Calculated properties

Within r²SCAN + SOC + Boltzmann transport with a constant mean free path, SnSr (Cmcm) (r2SCAN structure, axes c < a < b) (remark: the same calculation in r2SCAN missed its lab check; the mean Hall coefficient's sign depends on the scattering that is assumed; so anisotropic that a polycrystal's value can lie far from the mean) is found to have an initial slope dρ_H/dB of the ordinary Hall resistivity for B ∥ a at 295 K (negative if electron-like) of -18.5 ×10⁻¹⁰ m³/C, an ordinary Hall coefficient R0 at 295 K in a weak field parallel to b (negative for electron-like carriers) of 7.39 ×10⁻¹⁰ m³/C, an ordinary part of the weak-field Hall coefficient at 295 K for H//c (RH < 0 if electron-like) of -7.24 ×10⁻¹⁰ m³/C and a low-field ordinary Hall constant at 295 K, averaged over field directions (positive if hole-like) of -6.12 ×10⁻¹⁰ m³/C.